First-principles data

RuO4 (space group I-42m) by vdW-DF3-opt2 → atomic volume 15.2 Å³/atom
B6P (space group R-3m) by DFT-PBEsol → atomic volume 8.7 Å³/atom